Simulation summary

According to r²SCAN+D3(BJ)-ATM, VSrO<sub>3</sub> (P2<sub>1</sub>/m, monoclinic) has a net magnetic moment of 0.2 μB/atom.